DFT results

The initial uptake of TaCl5 after the inhibitor aniline (100 Pa; a layer with a one-molecule gap in each cell wherever it stays) on bare Ru(0001) vs. a-SiO2 (4.1 OH/nm²) (gas-phase precursor at a pressure of 10 Pa) was studied in transition-state theory on rev-vdW-DF2//r²SCAN+rVV10 (no better than guessing on published processes) (remark: this method missed its lab check on sticking probabilities; first steps on ideal surfaces, not a film's selectivity; one patch of a glass that a learned potential made; the slab has a lower form; this approach missed its lab check on selectivity; uptake on Ru(0001) may be too high), where its log10 of the uptake selectivity for Ru(0001) over SiO2 (ratio of rates) at 250 °C equals 0.4, its log10 of the uptake selectivity for Ru(0001) over SiO2 (ratio of rates) at 400 °C equals 0.8 and its log10 of the uptake selectivity for Ru(0001) over SiO2 (ratio of rates) at 550 °C equals 1.0.